Calculated properties

Formula; Symmetry; System; Functional; Remark; Surface energy per unit area [J/m2]; experimental value
beta-gallium sesquiselenide; -; (010) facet, 12.0 Å thick layer; r²SCAN+D3(BJ); doubtful: it includes the strain energy of another functional's geometry; 0.48; -
thallium monoiodide; #225; (001) facet, 7.1 Å thick layer; PET-OMat-S (machine-learned potential); -; 0.04; -
NbW4; I4/mmm; (110) surface, 4.5 Å film; PET-OMAD-S (machine-learned potential); -; 3.12; -
WGe2; I4/mmm; (001) surface, 8.3 Å film; PET-OMAD-S (machine-learned potential); -; 1.66; -
tetragonal barium iron arsenide; -; (101) facet, 7.5 Å thick layer; MACE-MPA-0 (machine-learned potential); -; 0.87; -
BaTaSbO6; P312; (11-20) surface, 10.7 Å film; SevenNet-0 (machine-learned potential); -; 0.82; -
NbMo; I41/amd; (110) surface, 4.5 Å film; optB88-vdW; doubtful: it includes the strain energy of another functional's geometry; 2.67; -
tantalum diphosphide; #12; (100) facet, 15.4 Å thick layer; LDA; doubtful: it includes the strain energy of another functional's geometry; 2.86; -
rock salt hafnium(IV) carbide; #225; (110) facet, 8.1 Å thick layer; PET-MAD-S 1.6 (machine-learned potential); -; 3.82; HfC (phase not stated): mean surface energy 2.13 J/m² (1723 K, multiphase equilibrium)
beryllium difluoride; #180; (10-11) facet, 10.0 Å thick layer; r2SCAN; -; 0.70; -
GaAl₄As₅ (gallium aluminum arsenide); #82; (100) facet, 18.0 Å thick layer; PBEsol; -; 1.28; -
NbBSi₂; #160; (11-20) facet, 6.2 Å thick layer; PBE; doubtful: it includes the strain energy of another functional's geometry; 1.21; -
Al₂PAs; #160; (11-20) facet, 9.9 Å thick layer; LDA; doubtful: it includes the strain energy of another functional's geometry; 0.98; -
GaAlNAs; #160; (11-20) facet, 3.6 Å thick layer; PBEsol; -; 0.27; -
Sr₃Ca₂O₅ (strontium calcium oxide); #12; (010) facet, 3.5 Å thick layer; LDA; -; 1.15; -
GeSi2N4; P21/m; (010) surface, 7.4 Å film; revPBE; doubtful: it includes the strain energy of another functional's geometry; 2.23; -
Ti; P6/mmm; (0001) surface, 14.9 Å film; PBE; -; 1.87; Ti (P63/mmc): mean surface energy 1.7 J/m²
alpha-tungsten silicide; -; (001) facet, 11.7 Å thick layer; PBE; doubtful: it includes the strain energy of another functional's geometry; 2.53; -
TiTaSi₂ (titanium tantalum silicide); #71; (100) facet, 7.1 Å thick layer; PET-OMat-S (machine-learned potential); -; 1.82; -
Ga₂AlP₃ (gallium aluminum phosphide); #156; (11-20) facet, 3.8 Å thick layer; PET-MAD-S 1.6 (machine-learned potential); -; 0.75; -
zinc telluride; #216; (110) facet, 4.3 Å thick layer; RPBE; doubtful: it includes the strain energy of another functional's geometry; 0.15; surface energy 0.56 J/m² ((110) face, fracture energy, fracture experiments)
chromium(III) tantalate; #109; (110) facet, 9.3 Å thick layer; PBEsol; -; 1.32; -
Ga2AsN; Cm; (010) surface, 5.3 Å film; PET-MAD-S 1.6 (machine-learned potential); -; 0.79; -
molybdenum monophosphide; #187; (11-20) facet, 8.0 Å thick layer; PET-OMat-S (machine-learned potential); -; 2.30; -